Calculated properties

CsYGeS4 (P21/m) / r2SCAN+rVV10 / d_NN(Ge–S) 2.18 angstrom / d_NN(Y–S) 2.74 angstrom / d_NN(Cs–S) 3.36 angstrom